PET-MAD-S 1.6 (machine-learned potential) gives half-Heusler AsHfRh a longitudinal speed of sound in a polycrystal of 4.569 km/s, a transverse speed of sound in a polycrystal of 2.274 km/s and an elastic Debye temperature of 287.3 K.
r²SCAN predicts that Ta5Fe (C2/m) has a longitudinal speed of sound in a polycrystal of 4.209 km/s, a transverse speed of sound in a polycrystal of 2.026 km/s and an elastic Debye temperature of 264.6 K.